A Ga atom (bonded to 4 O; 3.75 Å from the defect) at an O vacancy holding two H (charge +2; as one H on metal and a hydroxyl; the missing O was bonded to 3 Ga; nearest metals Ga at 1.8 Å, Ga at 1.8 Å, Ga at 2.5 Å, Ga at 3.3 Å and Ga at 3.4 Å) in amorphous Ga-Zn oxide (Ga:Zn = 5:1) was studied in LAK on r²SCAN geometries (remark: such values missed their lab check; a learned potential made the glass), where its ⁷¹Ga quadrupole coupling C_Q (eQV_zz/h) equals 13.1 MHz.
A Ga atom (neighbours O at 1.87, 1.96, 1.97 and 2.00 Å; H at 1.70 Å; nearest metal Ga at 3.04 Å; 1.7 Å from the defect) at an O vacancy holding one H (charge -1; as H on metal; the missing O was bonded to 3 In and 1 Ga; nearest metals Ga at 1.8 Å, In at 2.2 Å, In at 2.4 Å, In at 2.7 Å and Ga at 2.8 Å) in non-crystalline In-Ga oxide of metal composition In:Ga = 1:2 was studied in DFT (r2SCAN) (remark: such values missed their lab check; a learned potential made the glass; metals trap two of the electrons, and in HSE06 such forms are almost never as stable as charge +1; includes a lasting rearrangement of the glass; the sign means little, as η is near 1), where its ⁷¹Ga quadrupole coupling C_Q (eQV_zz/h) equals 8.1 MHz and its ηQ equals 0.95.
A Ga atom (bonded to 4 O; 3.34 Å from the defect) at an O vacancy (charge +2; the missing O was bonded to 2 Ga and 1 Zn; nearest metals Ga at 2.7 Å, Ga at 3.2 Å, Ga at 3.3 Å, Zn at 3.4 Å and Ga at 3.5 Å) in non-crystalline Ga-Zn oxide of metal composition Ga:Zn = 1:1 was studied in HSE06 on r²SCAN geometries (remark: such values missed their lab check; a learned potential made the glass; includes a lasting rearrangement of the glass), where its ⁷¹Ga quadrupole coupling C_Q (eQV_zz/h) equals 26.5 MHz.
Within LAK on r²SCAN geometries, a Ga atom (bonded to 4 O; 2.88 Å from the defect) at interstitial H (charge -1; as H on metal; nearest metals Ga at 1.6 Å, Ga at 2.5 Å, Ga at 2.9 Å, Ga at 3.0 Å and Ga at 3.2 Å) in non-crystalline Ga-Zn oxide of metal composition Ga:Zn = 2:1 (remark: such values missed their lab check; a learned potential made the glass; usually not the lowest form at this charge) is found to have a ⁷¹Ga quadrupole coupling C_Q (eQV_zz/h) of 13.0 MHz.
A Ga atom (bonded to 4 O; 3.96 Å from the defect) at an O vacancy (charge 0; the missing O was bonded to 2 Ga; nearest metals Ga at 1.7 Å, Ga at 1.7 Å, Zn at 2.7 Å, Ga at 2.9 Å and Zn at 3.1 Å) in amorphous phase of In-Ga-Zn-O with 1:4:1 cation stoichiometry was studied in HSE06 on r²SCAN geometries (remark: such values missed their lab check; a learned potential made the glass), where its ⁷¹Ga quadrupole coupling C_Q (eQV_zz/h) equals 8.7 MHz.
A Ga atom (bonded to 5 O; to 4 O without the defect; 3.55 Å from the defect) at an O vacancy holding one H (charge -1; as H on metal; the missing O was bonded to 3 In and 1 Zn; nearest metals Zn at 2.1 Å, In at 2.3 Å, In at 2.5 Å, In at 2.5 Å and In at 2.8 Å) in amorphous InGaZnO4 of low density (5.53 g/cm³) was studied in DFT (r2SCAN) (remark: such values missed their lab check; a learned potential made the glass; it may ionize in a larger cell; metals trap two of the electrons, and in HSE06 such forms are almost never as stable as charge +1), where its ⁷¹Ga quadrupole coupling C_Q (eQV_zz/h) equals -5.4 MHz and its ηQ equals 0.65.
Within LAK on r²SCAN geometries, a Ga atom (bonded to 4 O; 3.97 Å from the defect) at an O vacancy holding one H (charge +1; as H on metal; the missing O was bonded to 3 Ga; nearest metals Ga at 1.8 Å, Ga at 2.2 Å, Ga at 2.3 Å, Ga at 3.1 Å and Ga at 3.6 Å) in amorphous Ga2O3 (remark: such values missed their lab check; a learned potential made the glass) is found to have a ⁷¹Ga quadrupole coupling C_Q (eQV_zz/h) of 22.2 MHz.
Within LAK on r²SCAN geometries, a Ga atom (bonded to 4 O; to 5 O without the defect; 2.35 Å from the defect) at an O vacancy holding two H (charge +2; as one H on metal and a hydroxyl; the missing O was bonded to 2 In and 2 Ga; nearest metals Ga at 1.9 Å, Ga at 2.4 Å, In at 2.5 Å, In at 3.0 Å and In at 3.4 Å) in amorphous phase of In-Ga-Zn-O with 2:3:1 cation stoichiometry (remark: such values missed their lab check; a learned potential made the glass) is found to have a ⁷¹Ga quadrupole coupling C_Q (eQV_zz/h) of 13.3 MHz.
A Ga atom (bonded to 4 O; 3.48 Å from the defect) at interstitial H (charge -1; as H on metal; nearest metals Ga at 1.5 Å, Ga at 2.7 Å, Ga at 2.9 Å, In at 3.2 Å and Ga at 3.3 Å) in amorphous In-Ga oxide (In:Ga = 1:5) was studied in DFT (r2SCAN) (remark: such values missed their lab check; a learned potential made the glass; usually not the lowest form at this charge; includes a lasting rearrangement of the glass), where its ⁷¹Ga quadrupole coupling C_Q (eQV_zz/h) equals -11.4 MHz and its ηQ equals 0.57.
A Ga atom (bonded to 4 O; 3.34 Å from the defect) at an O vacancy (charge +2; the missing O was bonded to 1 Ga and 2 Zn; nearest metals Zn at 2.1 Å, Zn at 2.1 Å, Ga at 2.5 Å, Zn at 2.9 Å and Zn at 3.3 Å) in non-crystalline Ga-Zn oxide of metal composition Ga:Zn = 1:2 was studied in DFT (r2SCAN) (remark: such values missed their lab check; a learned potential made the glass; includes a lasting rearrangement of the glass), where its ⁷¹Ga quadrupole coupling C_Q (eQV_zz/h) equals 8.1 MHz and its ηQ equals 0.24.